Computed values

Crystal & Case & Theory & Remark & Result \\
\hline
a-SiO2 functionalized with OH at 4.1 groups/nm² & C atom (in a molecule with no bond to the surface; bonded to 2 H and 2 C) of intact adsorbed Si(nPr)(OMe)3, coverage 0.69 per nm² & r2SCAN on r2SCAN+rVV10 geometries & one small patch, and a learned potential made the glass; the surface is metastable, as it has a lower form & Q_Bader of C (ground state) 0.09 e; q_Bader(C) with the core hole (hole charge included) -1.03 e; Bader electron gain ΔN of the adsorbate in response to core ionization (overestimates the transferred charge) 0.05 \\
bare Ru(0001) & C atom (in C4H12N2Si; bonded to 3 H and N; one of 4 alike) of reacted SiH2(NMe2)2 (split into C4H13N2Si (on Ru) and H (on Ru)), coverage 0.99 per nm² & r2SCAN on r2SCAN+rVV10 geometries & other products may be lower & Q_Bader of C (ground state) 0.33 e; initial-state C 1s CLS range over like atoms (max − min) 0.49 eV \\